{"compound": "Zr single atom on suspended monolayer h-BN with a single V_N defect", "method": "RPBE on r2SCAN+rVV10 geometries", "remark": "not checked against measurements; a trap on the path costs more to leave", "barrier to pass through the sheet from where it lands (from above) [eV]": 3.02, "barrier to pass through the sheet from where it lands (from below) [eV]": 3.01}
{"compound": "isolated chlorine atom on freestanding graphene with a one-ring, six-atom nanopore whose 6 rim carbons are replaced by nitrogen", "method": "rev-vdW-DF2 on r2SCAN+rVV10 geometries", "remark": "r2SCAN+rVV10 missed the one such barrier measured; partly strain, at r2SCAN+rVV10's lattice constant", "barrier to pass through the sheet from where it lands [eV]": 0.59, "energy relative to the free atom (at the transition state for passing through) [eV]": -0.12, "energy relative to ½ Cl2 (at the transition state for passing through) [eV]": 1.29}
{"compound": "Li adatom on free-standing 1L 1H-WSe2 with a WSe6 nanopore (one W and all six Se bonded to it absent)", "method": "r2SCAN+rVV10", "remark": "not checked against measurements; the empty opening is metastable; leaving the opening costs more", "barrier to pass through the sheet from where it lands [eV]": 0.12}
{"compound": "lone K atom on a substrate-free pristine 1T-PtS2 single layer", "method": "rev-vdW-DF2 on r2SCAN+rVV10 geometries", "remark": "not checked against measurements; assumes that the spin changes freely", "barrier to pass through the sheet from where it lands [eV]": 6.07}
{"compound": "single Sb adatom on a free-standing pristine 1H-MoSe2 monolayer", "method": "rev-vdW-DF2 on r2SCAN+rVV10 geometries", "remark": "not checked against measurements; assumes that the spin changes freely", "barrier to pass through the sheet from where it lands [eV]": 4.32}
{"compound": "Ti adatom on a free-standing GaS monolayer containing a single top-layer S vacancy", "method": "r2SCAN+rVV10", "remark": "not checked against measurements; a trap on the path costs more to leave; from below, a trap on the path costs more to leave; leaving the opening costs more", "barrier to pass through the sheet from where it lands (from above) [eV]": 1.49, "barrier to pass through the sheet from where it lands (from below) [eV]": 0.38}
{"compound": "Au adatom on free-standing 1H-WSe2 monolayer with a WSe_3 vacancy cut from the upper face, one W removed with three of its Se neighbours", "method": "RPBE on r2SCAN+rVV10 geometries", "remark": "not checked against measurements; leaving the opening costs more", "barrier to pass through the sheet from where it lands (from above) [eV]": 0.22, "barrier to pass through the sheet from where it lands (from below) [eV]": 0.10, "barrier to pass through the sheet from its deepest site [eV]": 0.37}
{"compound": "lone Hf atom on a substrate-free pristine 1T-HfS2 single layer", "method": "RPBE on r2SCAN+rVV10 geometries", "remark": "not checked against measurements", "barrier to pass through the sheet from where it lands [eV]": 2.38}